First-principles data

1. oxygen-deficient layered hexagonal Zn0.67Mg0.33O (no buckling allowed) with Li at a cation fraction of 4.17% compensated by vacancies at 2.08% of the oxygen positions, relaxed lattice parameters and positions (zero stress), one Zn30Mg16Li2O47 SQS, no configurational averaging: r²SCAN+rVV10 mean Bader charge on Zn atoms 1.30 e, mean Bader charge on Mg atoms 1.74 e, mean Bader charge on Li atoms 0.89 e, mean Bader charge on O atoms -1.46 e